Compound	System	Method	Remark	Formation energy in charge state -2 [eV]
O interstitial in amorphous In<sub>2</sub>O<sub>3</sub>	at a site where it rests at charge 0 as a peroxide ion, with O bonded to In at 2.13 Å, and O bonded to In at 2.11 Å, In at 2.17 Å, Fermi level at the conduction band minimum, against ½O2	DD-PBE0	a learned potential made the glass; not checked against measurements, and a related check on crystals missed; one site in one model; includes a lasting rearrangement of the glass	-0.62